Ta2MoSe3Te3 (space group P3m1), with the lattice vectors of MoPt2Se3Te3 by HSE06 → computed E_gap 0.00 eV
C10H10O2S2 (space group C2/c), -1.5% (010) biaxial strain by r²SCAN+D3(BJ) → computed E_gap 3.75 eV
CdCu7 (space group Fm-3m), at 5 GPa by WC → computed E_gap 0.00 eV
CoB (space group P-6m2) by PBEsol+SOC → computed E_gap 0.00 eV; vs experiment: CoB (Pnma): band gap 0 eV (a metal, no gap)
CeNiCd (space group P-62m) by r²SCAN+rVV10 → computed E_gap 0.00 eV
Cu2La2O5 (space group Pbam) by r²SCAN+SOC → computed E_gap 0.00 eV
SbGaO3 (space group R3m) by vdW-DF3-opt1 → computed E_gap 2.61 eV
Zn2PbBaO2S2 (space group P3m1) by rev-vdW-DF2 → computed E_gap 2.06 eV
Pd4SrO8 (space group R-3m), ε_biax = +3% in the (0001) plane, all other strains zero by PBEsol → computed E_gap 0.00 eV
C2I6Se (space group P21/m), at 3 GPa by PBEsol+D3(BJ) (remark: doubtful: the gap is so narrow that the bands may be crossed or inverted) → computed E_gap 0.12 eV
C3H5N9 (space group P-1), at 1.5 GPa by LDA → computed E_gap 3.06 eV
Mg2PbSnSe2Te2 (space group P3m1), -1% (0001) biaxial strain by LDA → computed E_gap 0.84 eV